[r2SCAN ΔSCF on r2SCAN+rVV10 geometries] bare Cu(100) surface, C atom (bonded to H and 2 C, and to Cu of the surface) of intact adsorbed hexafluoroacetylacetone (enol), surface coverage 0.99 nm⁻² (remark: not checked against measurements): core-level C 1s binding-energy shift (relative to C bonded to H and 2 C in gaseous Hhfac, after adding the adsorbate-free surface's work function) = -2.86 eV, initial-state part of the C 1s shift (relative to C bonded to H and 2 C in gaseous Hhfac, after adding the adsorbate-free surface's work function) = 0.04 eV, final-state (screening) part of the C 1s shift (relative to C bonded to H and 2 C in gaseous Hhfac, after adding the adsorbate-free surface's work function) = -2.90 eV
[HSE06] a Si dangling bond (backed by two O and one Si) with added O near the interface of SiO2 on Si(001) (model 2), 0.9 Å into the amorphous SiO2 from interface 1 (remark: one site in one model; the passivant also bonds to other atoms): net spin magnetic moment in charge state -1 = 0.00 μB, O–Si bond length, the shortest bond of the O atom, in charge state -1 = 1.610 Å, IAO charge of the O atom, charge state -1 = -0.93 e
[rev-vdW-DF2] CHCCCHCHO* + O* → CHCCCHCO* + OH* step on the (100) surface of Rh (remark: this method missed its lab check): transition-state energy relative to the separately adsorbed reactants = 1.22 eV
[ωB97M-V//ωB97X-D3(BJ)] gas-phase ion-pair formation e⁻ + CoEt(CO)4 → CoEt(CO)3⁻ (rearranged) + CO⁺ + e⁻ (remark: not checked against measurements; the double hybrid and the other functionals disagree): thermochemical threshold at 0 K = 13.85 eV
[RPBE on r2SCAN geometries] IrSi (Pnma), aluminum diffusion via vacancies, Si-site species + V_Si pair, cell setting with b < a < c (remark: not checked against measurements): solute–vacancy binding energy (positive = attractive) = 0.10 eV
[ωB97X-D3(BJ) (ωB97X-V for some structures)] WF6 + CH3C(O)OH → W(CH3C(O)O)F5 + HF (protonolysis, gas phase): molar activation entropy from infinitely separated reactants along the singlet reaction path at 1 bar and 298 K = -163.2 J/(mol K), zero-point energy of the singlet transition state relative to the separated reactants = 1.1 kJ mol⁻¹
[RPBE-D3//r2SCAN+rVV10] BCl3 adsorbed on GaN(10-10), with one F on each top Ga and one H on each top N, 1.01 intact molecules per nm² (remark: not checked against measurements; at best metastable, as a reacted form is lower in r2SCAN+rVV10): binding energy to the surface (negative if bound) = -0.42 eV
[r²SCAN] Cl_O in low-density a-InGaZnO4 (4.75 g/cm³), average over sites (remark: a learned potential made the glass; not checked against measurements; the sites that gave a value needn't be typical): Fermi level, counted upwards from the conduction band minimum, at which the ion takes two electrons and parts into a neutral O vacancy and a distant ion (charge +1) = 0.14 eV